{"formula": "conversion of the ring species cyclo[CH₂CH₂CH₂CH₂CH₂CH]* to cyclo[CH₂CH₂CH₂CH₂CHCH]* with release of H* onto Al/Ru-terminated RuAl(110)", "xc": "RPBE//rev-vdW-DF2", "Ea from the adsorbed reactant [eV]": 0.09}
{"formula": "amorphous Ga-Zn oxide (Ga:Zn = 1:1)", "case": "Ga atom (neighbours O at 1.81, 1.82, 1.83 and 1.88 Å; nearest metal Zn at 3.12 Å; 2.46 Å from the defect) at interstitial H (charge +1; as a hydroxyl; nearest metals Zn at 2.5 Å, Ga at 2.5 Å, Ga at 2.5 Å, Ga at 2.6 Å and Zn at 2.8 Å)", "xc": "HSE06 ΔSCF on r2SCAN geometries", "remark": "not checked against measurements; a learned potential made the glass; includes a lasting rearrangement of the glass; without the cell's charged background, about 0.2 eV higher per unit of positive charge", "Ga 2p BE shift vs. mean Ga BE of the defect-free film [eV]": 0.34}